At the HSE06 level, interstitial Li in wurtzite CdS (P63mc) (remark: a lower state may be missing; this method missed its lab check) shows a highest stable charge state of 1 e and a lowest value of q among the stable charge states of 0.00 e.